DFT results

When vacancy-assisted Ga migration in Mo3Si (space group Pm-3n) (on Mo's site, paired with a vacancy of Mo, rich limits set by the pure elements or spontaneous vacancies, ignoring other compounds) is calculated with PBEsol on r²SCAN geometries (remark: the same calculation in r2SCAN missed its lab check; an upper bound; diffusion in real samples may be far faster), the diffusion activation energy at the equilibrium vacancy concentration under Mo-rich conditions is 4.08 eV and the diffusion activation energy at the equilibrium vacancy concentration under Si-rich conditions is 3.59 eV. We ran r2SCAN on Ag migration by the vacancy mechanism in OsAl (space group Pm-3m) (on Os's site, paired with a vacancy of Os, rich limits set by the pure elements or spontaneous vacancies, ignoring other compounds) (remark: this method missed its lab check; an upper bound; diffusion in real samples may be far faster) and found that its diffusion activation energy at the equilibrium vacancy concentration under Os-rich conditions is 4.26 eV and its diffusion activation energy at the equilibrium vacancy concentration under Al-rich conditions is 3.38 eV. When vacancy-assisted Co migration in NbSi2 (space group P6_222) (on Nb's site, paired with a vacancy of Nb, rich limits set by the pure elements or spontaneous vacancies, ignoring other compounds) is calculated with PBEsol on r²SCAN geometries (remark: the same calculation in r2SCAN missed its lab check; an upper bound; diffusion in real samples may be far faster), the diffusion activation energy at the equilibrium vacancy concentration under Nb-rich conditions is 8.30 eV and the diffusion activation energy at the equilibrium vacancy concentration under Si-rich conditions is 6.32 eV.